bare tungsten(110), reaction Hf(MeCp)2Me2 → C14H19Hf* + H* (by C-H scission; Hf(MeCp)2Me2 = dimethylbis(methylcyclopentadienyl)hafnium) at a full inhibitor layer of aniline (bound by aniline → C6H6N* + ½ H2; 2.7 per nm²), less one molecule per cell,, 1.48 nm² cell, gas at 10 Pa by transition-state theory on optB88-vdW//r2SCAN+rVV10 (remark: not checked against measurements; assumes that the H is carried off; with estimated vibrations) → log10 of the net rate per site in s⁻¹ at 150 °C, ignoring competing reactions 4.1, log10 of the net rate per site in s⁻¹ at 250 °C, ignoring competing reactions 4.0, log10 of the net rate per site in s⁻¹ at 350 °C, ignoring competing reactions 3.6
amorphous HfO2 with 6.7 OH per nm², reaction O-H* + Y(MeCp)3 → O-Y(MeCp)2* + MeCpH (Y(MeCp)3 = tris(methylcyclopentadienyl)yttrium) at a full inhibitor layer of aniline (bound by aniline + OH* → C6H6N* + H2O; 4.2 per nm²), 1.19 nm² cell, gas at 10 Pa by transition-state theory on optB88-vdW//r2SCAN+rVV10 (remark: not checked against measurements; a surface atom is drawn up, over an unknown barrier; from a constrained structure, not a true saddle; one patch of a glass that a learned potential made; the final products' energy is unknown; with estimated vibrations) → log10 of the net rate per site in s⁻¹ at 150 °C, ignoring competing reactions -27.6, log10 of the net rate per site in s⁻¹ at 250 °C, ignoring competing reactions -23.0, log10 of the net rate per site in s⁻¹ at 350 °C, ignoring competing reactions -19.8
amorphous SiO₂ surface with a Si-CH₃ density of 4.1 nm⁻², reaction Ru(PhEt)(Et-chd) → Ru(PhEt)* + Et-chd (Ru(PhEt)(Et-chd) = (1-ethyl-1,4-cyclohexadiene)(ethylbenzene)ruthenium), 1.45 nm² cell, gas at 10 Pa by transition-state theory on HSE06-D3(BJ)//r2SCAN+rVV10 (remark: r2SCAN+rVV10 missed its lab check on sticking probabilities; a lower path may exist; an upper limit; from a constrained structure, not a true saddle; may include the release of crowding strain; one patch of a glass that a learned potential made; the slab may have a lower form; with estimated vibrations) → log10 of the net rate per site in s⁻¹ at 150 °C, ignoring competing reactions -28.3, log10 of the net rate per site in s⁻¹ at 250 °C, ignoring competing reactions -23.6, log10 of the net rate per site in s⁻¹ at 350 °C, ignoring competing reactions -20.5, log10 of the net rate per site in s⁻¹ at 450 °C, ignoring competing reactions -18.1
bare TiN(100), reaction AlHMe2 → C2H6Al* + H* (by C-H scission, on the surface's metal atoms; AlHMe2 = hydridodimethylaluminium) at a full inhibitor layer of aniline (bound by aniline → C6H6N* + ½ H2; 4.5 per nm²), 1.78 nm² cell, gas at 10 Pa by transition-state theory on rev-vdW-DF2//r2SCAN+rVV10 (remark: not checked against measurements; an unconfirmed saddle; assumes that the H is carried off; other bonds change too; with estimated vibrations) → log10 of the net rate per site in s⁻¹ at 150 °C, ignoring competing reactions -26.2, log10 of the net rate per site in s⁻¹ at 250 °C, ignoring competing reactions -21.6, log10 of the net rate per site in s⁻¹ at 350 °C, ignoring competing reactions -18.5
bare ruthenium(0001), reaction HfCp(NMe2)3 → C11H22HfN3* + H* (by C-H scission; HfCp(NMe2)3 = (cyclopentadienyl)tris(dimethylamido)hafnium) at a full inhibitor layer of (dimethylamino)dimethyl(octyl)silane (bound by SiMe2(nOct)(NMe2) → SiC12H28N* + ½ H2; 1.9 per nm²), less one molecule per cell,, 1.57 nm² cell, gas at 10 Pa by transition-state theory on rev-vdW-DF2//r2SCAN+rVV10 (remark: not checked against measurements; assumes that the H is carried off; the reference layer relaxed to a lower form; with estimated vibrations) → log10 of the net rate per site in s⁻¹ at 150 °C, ignoring competing reactions -3.9, log10 of the net rate per site in s⁻¹ at 250 °C, ignoring competing reactions -4.5, log10 of the net rate per site in s⁻¹ at 350 °C, ignoring competing reactions -4.8
bare Cu(111), reaction Ru(tmm)(CO)3 → Ru(tmm)(CO)2* + CO* (Ru(tmm)(CO)3 = tricarbonyl(trimethylenemethane)ruthenium) at a full inhibitor layer of butyl(dimethylamino)dimethylsilane (bound by SiMe2(nBu)(NMe2) → SiC8H20N* + ½ H2; 1.3 per nm²), less one molecule per cell,, 1.48 nm² cell, gas at 10 Pa by transition-state theory on rev-vdW-DF2//r2SCAN+rVV10 (remark: not checked against measurements; the product can fall back, so it assumes a further step that takes 1 s; with estimated vibrations) → log10 of the net rate per site in s⁻¹ at 150 °C, ignoring competing reactions -1.0, log10 of the net rate per site in s⁻¹ at 250 °C, ignoring competing reactions -3.3, log10 of the net rate per site in s⁻¹ at 350 °C, ignoring competing reactions -4.9